isolated neutral He–Re atom pair, state: lowest found, energy reference: free atoms; scalar-relativistic MP2 (remark: not checked against measurements; lacks spin-orbit coupling, which matters here); interatomic potential at 0.6 Å: 142.0 eV; interatomic potential at 0.7 Å: 83.69 eV; interatomic potential at 0.8 Å: 51.20 eV; interatomic potential at 0.9 Å: 32.05 eV; interatomic potential at 1 Å: 20.42 eV; interatomic potential at 1.1 Å: 13.14 eV
isolated neutral K–Ni atom pair, state: lowest found, energy reference: free atoms; scalar-relativistic r²SCAN (remark: not checked against measurements); interatomic potential at 0.5 Å: 1012.7 eV; interatomic potential at 0.6 Å: 539.0 eV; interatomic potential at 0.7 Å: 293.2 eV; interatomic potential at 0.8 Å: 168.5 eV; interatomic potential at 0.9 Å: 101.8 eV; interatomic potential at 1 Å: 63.23 eV
an isolated pair of neutral P and Ir atoms, lowest electronic state found, relative to the separate atoms; scalar-relativistic Hartree-Fock (remark: not checked against measurements; lacks spin-orbit coupling, which matters here); interatomic potential at 0.9 Å: 202.3 eV; interatomic potential at 1 Å: 125.6 eV; interatomic potential at 1.1 Å: 77.97 eV; interatomic potential at 1.2 Å: 48.51 eV; interatomic potential at 1.3 Å: 29.64 eV; interatomic potential at 1.4 Å: 17.63 eV
an isolated pair of neutral N and K atoms, lowest electronic state found, relative to the separate atoms; scalar-relativistic CCSD(T) (remark: not checked against measurements); interatomic potential at 0.1 Å: 9894.1 eV; interatomic potential at 0.125 Å: 6957.0 eV; interatomic potential at 0.15 Å: 5145.8 eV; interatomic potential at 0.2 Å: 3065.7 eV; interatomic potential at 0.25 Å: 1942.0 eV; interatomic potential at 0.3 Å: 1288.9 eV
isolated neutral Ar–Bi atom pair, state: lowest found, energy reference: free atoms; scalar-relativistic ωB97M-V (remark: not checked against measurements); interatomic potential at 0.3 Å: 8654.3 eV; interatomic potential at 0.35 Å: 5849.1 eV; interatomic potential at 0.4 Å: 4064.6 eV; interatomic potential at 0.45 Å: 2896.9 eV; interatomic potential at 0.5 Å: 2123.7 eV; interatomic potential at 0.6 Å: 1221.7 eV
isolated neutral Si–Pt atom pair, state: lowest found, energy reference: free atoms; scalar-relativistic MP2 (remark: not checked against measurements; lacks spin-orbit coupling, which matters here); interatomic potential at 1.5 Å: 4.974 eV; interatomic potential at 1.6 Å: 0.003 eV; interatomic potential at 1.8 Å: -4.916 eV; interatomic potential at 2 Å: -6.232 eV
an isolated pair of neutral K and V atoms, lowest electronic state found, relative to the separate atoms; scalar-relativistic ωB97M-V (remark: not checked against measurements); interatomic potential at 0.2 Å: 8405.5 eV; interatomic potential at 0.25 Å: 5326.5 eV; interatomic potential at 0.3 Å: 3497.3 eV; interatomic potential at 0.35 Å: 2386.3 eV; interatomic potential at 0.4 Å: 1671.5 eV; interatomic potential at 0.45 Å: 1204.7 eV
isolated neutral As–Au atom pair, state: lowest found, energy reference: free atoms; scalar-relativistic Hartree-Fock (remark: not checked against measurements); interatomic potential at 0.35 Å: 8963.9 eV; interatomic potential at 0.4 Å: 6160.5 eV; interatomic potential at 0.45 Å: 4353.4 eV; interatomic potential at 0.5 Å: 3110.8 eV; interatomic potential at 0.6 Å: 1632.2 eV; interatomic potential at 0.7 Å: 921.3 eV
isolated neutral Na–S atom pair, state: lowest found, energy reference: free atoms; scalar-relativistic ωB97M-V (remark: not checked against measurements); interatomic potential at 1.5 Å: 5.862 eV; interatomic potential at 1.6 Å: 3.327 eV; interatomic potential at 1.8 Å: 0.160 eV; interatomic potential at 2 Å: -1.477 eV; interatomic potential at 2.2 Å: -2.370 eV
isolated neutral K–Ba atom pair, state: lowest found, energy reference: free atoms; scalar-relativistic Hartree-Fock (remark: not checked against measurements); interatomic potential at 3.25 Å: 0.859 eV; interatomic potential at 3.5 Å: 0.578 eV; interatomic potential at 3.75 Å: 0.410 eV
an isolated pair of neutral Be and Cu atoms, lowest electronic state found, relative to the separate atoms; scalar-relativistic PBE0 (remark: not checked against measurements); interatomic potential at 0.1 Å: 8265.6 eV; interatomic potential at 0.125 Å: 5763.6 eV; interatomic potential at 0.15 Å: 4199.7 eV; interatomic potential at 0.2 Å: 2401.8 eV; interatomic potential at 0.25 Å: 1471.8 eV; interatomic potential at 0.3 Å: 956.7 eV
an isolated pair of neutral F and As atoms, lowest electronic state found, relative to the separate atoms; scalar-relativistic ωB97M-V (remark: not checked against measurements); interatomic potential at 1 Å: 37.86 eV; interatomic potential at 1.1 Å: 19.28 eV; interatomic potential at 1.2 Å: 8.504 eV; interatomic potential at 1.3 Å: 2.329 eV; interatomic potential at 1.4 Å: -1.137 eV; interatomic potential at 1.5 Å: -2.999 eV
isolated neutral Al–Se atom pair, state: lowest found, energy reference: free atoms; scalar-relativistic MP2 (remark: not checked against measurements); interatomic potential at 0.5 Å: 900.7 eV; interatomic potential at 0.7 Å: 299.7 eV; interatomic potential at 0.8 Å: 180.0 eV; interatomic potential at 0.9 Å: 113.6 eV; interatomic potential at 1 Å: 74.58 eV; interatomic potential at 1.1 Å: 49.87 eV
an isolated pair of neutral N and Zr atoms, lowest electronic state found, relative to the separate atoms; scalar-relativistic MP2 (remark: not checked against measurements); interatomic potential at 1.4 Å: -3.476 eV; interatomic potential at 1.5 Å: -5.629 eV
isolated neutral Ar–Tc atom pair, state: lowest found, energy reference: free atoms; scalar-relativistic CCSD(T) (remark: not checked against measurements); interatomic potential at 0.3 Å: 5500.3 eV; interatomic potential at 0.35 Å: 3831.5 eV; interatomic potential at 0.4 Å: 2663.7 eV; interatomic potential at 0.45 Å: 1904.0 eV; interatomic potential at 0.5 Å: 1403.7 eV; interatomic potential at 0.6 Å: 812.6 eV
isolated neutral Nb–Os atom pair, state: lowest found, energy reference: free atoms; scalar-relativistic LDA (remark: not checked against measurements); interatomic potential at 0.35 Å: 10420.1 eV; interatomic potential at 0.4 Å: 7147.7 eV; interatomic potential at 0.45 Å: 4996.3 eV; interatomic potential at 0.5 Å: 3522.7 eV; interatomic potential at 0.6 Å: 1874.0 eV; interatomic potential at 0.7 Å: 1072.4 eV
isolated neutral Ar–Co atom pair, state: lowest found, energy reference: free atoms; scalar-relativistic r²SCAN (remark: not checked against measurements); interatomic potential at 0.5 Å: 935.0 eV; interatomic potential at 0.6 Å: 522.9 eV; interatomic potential at 0.7 Å: 285.4 eV
isolated neutral O–Hg atom pair, state: lowest found, energy reference: free atoms; scalar-relativistic ωB97M-V (remark: not checked against measurements); interatomic potential at 0.5 Å: 989.2 eV; interatomic potential at 0.6 Å: 544.4 eV; interatomic potential at 0.7 Å: 311.2 eV; interatomic potential at 0.8 Å: 184.5 eV; interatomic potential at 0.9 Å: 111.8 eV; interatomic potential at 1 Å: 68.07 eV
isolated neutral As–Te atom pair, state: lowest found, energy reference: free atoms; scalar-relativistic PBE0 (remark: not checked against measurements); interatomic potential at 1.4 Å: 35.78 eV; interatomic potential at 1.5 Å: 22.77 eV; interatomic potential at 1.6 Å: 13.77 eV; interatomic potential at 1.8 Å: 3.426 eV; interatomic potential at 2 Å: -1.072 eV; interatomic potential at 2.2 Å: -2.657 eV
isolated neutral N–Sb atom pair, state: lowest found, energy reference: free atoms; scalar-relativistic LDA (remark: not checked against measurements); interatomic potential at 1 Å: 60.22 eV; interatomic potential at 1.1 Å: 35.51 eV; interatomic potential at 1.2 Å: 19.14 eV; interatomic potential at 1.3 Å: 8.616 eV; interatomic potential at 1.4 Å: 2.093 eV; interatomic potential at 1.5 Å: -1.767 eV
isolated neutral Al–Mn atom pair, state: lowest found, energy reference: free atoms; scalar-relativistic r²SCAN (remark: not checked against measurements); interatomic potential at 1 Å: 60.70 eV; interatomic potential at 1.1 Å: 38.26 eV; interatomic potential at 1.2 Å: 24.59 eV; interatomic potential at 1.3 Å: 15.77 eV; interatomic potential at 1.4 Å: 10.17 eV; interatomic potential at 1.5 Å: 6.473 eV
isolated neutral Br–W atom pair, state: lowest found, energy reference: free atoms; scalar-relativistic PBE0 (remark: not checked against measurements); interatomic potential at 0.8 Å: 530.0 eV; interatomic potential at 0.9 Å: 328.0 eV; interatomic potential at 1 Å: 207.4 eV
isolated neutral Sb–Pb atom pair, state: lowest found, energy reference: free atoms; scalar-relativistic Hartree-Fock (remark: not checked against measurements); interatomic potential at 0.9 Å: 586.9 eV; interatomic potential at 1 Å: 374.8 eV; interatomic potential at 1.1 Å: 240.1 eV
isolated neutral Zr–Pb atom pair, state: lowest found, energy reference: free atoms; scalar-relativistic LDA (remark: not checked against measurements; lacks spin-orbit coupling, which matters here); interatomic potential at 1.8 Å: 9.067 eV; interatomic potential at 2 Å: 1.994 eV; interatomic potential at 2.2 Å: -1.367 eV; interatomic potential at 2.4 Å: -2.758 eV; interatomic potential at 2.6 Å: -3.128 eV
an isolated pair of neutral Xe and Re atoms, lowest electronic state found, relative to the separate atoms; scalar-relativistic Hartree-Fock (remark: not checked against measurements; lacks spin-orbit coupling, which matters here); interatomic potential at 3.25 Å: 0.527 eV; interatomic potential at 3.5 Å: 0.316 eV; interatomic potential at 3.75 Å: 0.188 eV
isolated neutral Zr–Xe atom pair, state: lowest found, energy reference: free atoms; scalar-relativistic r²SCAN (remark: not checked against measurements); interatomic potential at 0.35 Å: 8383.2 eV; interatomic potential at 0.4 Å: 5752.9 eV; interatomic potential at 0.45 Å: 4129.8 eV; interatomic potential at 0.5 Å: 3075.1 eV; interatomic potential at 0.6 Å: 1780.5 eV; interatomic potential at 0.7 Å: 1044.4 eV
isolated neutral Si–Co atom pair, state: lowest found, energy reference: free atoms; scalar-relativistic ωB97M-V (remark: not checked against measurements); interatomic potential at 0.2 Å: 7238.9 eV; interatomic potential at 0.25 Å: 4612.7 eV; interatomic potential at 0.3 Å: 3012.9 eV; interatomic potential at 0.35 Å: 2036.3 eV; interatomic potential at 0.4 Å: 1424.4 eV; interatomic potential at 0.45 Å: 1022.8 eV
isolated neutral Li–Cd atom pair, state: lowest found, energy reference: free atoms; scalar-relativistic ωB97M-V (remark: not checked against measurements); interatomic potential at 1.4 Å: 7.525 eV; interatomic potential at 1.5 Å: 5.477 eV; interatomic potential at 1.6 Å: 4.017 eV; interatomic potential at 1.8 Å: 2.200 eV; interatomic potential at 2 Å: 1.119 eV; interatomic potential at 2.2 Å: 0.441 eV
an isolated pair of neutral Mn and Os atoms, lowest electronic state found, relative to the separate atoms; scalar-relativistic LDA (remark: not checked against measurements; lacks spin-orbit coupling, which matters here); interatomic potential at 1.6 Å: -1.209 eV; interatomic potential at 1.8 Å: -3.789 eV; interatomic potential at 2 Å: -3.735 eV
isolated neutral Br–Tc atom pair, state: lowest found, energy reference: free atoms; scalar-relativistic LDA (remark: not checked against measurements); interatomic potential at 1.3 Å: 43.18 eV; interatomic potential at 1.4 Å: 26.38 eV; interatomic potential at 1.5 Å: 15.61 eV; interatomic potential at 1.6 Å: 8.316 eV; interatomic potential at 1.8 Å: 0.098 eV; interatomic potential at 2 Å: -3.142 eV
an isolated pair of neutral Al and Kr atoms, lowest electronic state found, relative to the separate atoms; scalar-relativistic ωB97M-V (remark: not checked against measurements); interatomic potential at 0.5 Å: 979.9 eV; interatomic potential at 0.6 Å: 563.8 eV; interatomic potential at 0.7 Å: 333.8 eV; interatomic potential at 0.8 Å: 211.0 eV; interatomic potential at 0.9 Å: 141.4 eV; interatomic potential at 1 Å: 98.28 eV
isolated neutral Mg–La atom pair, state: lowest found, energy reference: free atoms; scalar-relativistic ωB97M-V (remark: not checked against measurements); interatomic potential at 0.6 Å: 729.3 eV; interatomic potential at 0.7 Å: 441.2 eV; interatomic potential at 0.8 Å: 273.1 eV; interatomic potential at 0.9 Å: 177.3 eV; interatomic potential at 1 Å: 121.6 eV; interatomic potential at 1.1 Å: 87.00 eV